DFT results

We ran DFT (PBEsol) on the (0001) A-gadolinium sesquioxide surface (11.7 Å thick film) and found that its conduction band minimum below the vacuum level is 2.85 eV. Experimentally, Gd2O3 (Ia-3) has an electron affinity of 2.5 eV.
When a neutral Te monovacancy in ZnMgSeTe [P3m1] (pure-element reservoirs, 36-atom supercell) is calculated with rSCAN (remark: doubtful: it includes the strain energy of another functional's geometry), the formation energy is 3.17 eV.
When the (100) surface of Al2GaAs3 [I-4m2] (8.0 Å film) is calculated with TPSS, the IP is 5.28 eV.
When a neutral Ga-on-Mn antisite defect in L10 MnGa [P4/mmm] (Ga-rich environment, 32 atoms per supercell) is calculated with vdW-DF-C09 (remark: doubtful: it includes the strain energy of another functional's geometry), the formation energy is 0.59 eV.
When Cr3Se4 [C2/m] is calculated with DFT (PBEsol), the mean atomic volume is 18.6 Å³ per atom.
We ran r2SCAN meta-GGA on the (10-10) surface of Al2Cu [P-3m1] (7.4 Å film) (remark: doubtful) and found that its mean density of states in a window of roughly ±0.2 eV centred on E_F is 0.286 states/eV per atom.
When the (100) CdHgTe2 surface [Pmn2_1] (4.6 Å thick film) is calculated with TPSS, the computed E_gap is 2.05 eV.
When the (001) magnesium monoxide surface (6.3 Å thick film) is calculated with HSE06@PBE, the IP is 6.50 eV. As measured, MgO (Fm-3m) has an ionisation energy of 6.7 eV (MIES).
We ran PBE+rVV10L on Ga4Se3S [P3m1] (biaxially strained by -2.4% in the (0001) plane) and found that its computed largest E_g near the Fermi energy is 1.342 eV and its computed HOMO-LUMO gap is 1.342 eV.
When the (001) LiCu2F5 surface [Cmcm] (4.9 Å thick film) is calculated with DFT (PBEsol), the IP is 7.43 eV.
When Au on the Mg site in spinel MgRh2O4 (1-in-8 replacement) is calculated with r2SCAN meta-GGA, the substitution energy is 6.64 eV.
We ran PBE+D4 on a neutral Bi monovacancy in LuBi2O4Cl [P4/mmm] (pure-element reservoirs, 32-atom supercell) (remark: doubtful: it includes the strain energy of another functional's geometry) and found that its formation energy is 7.19 eV.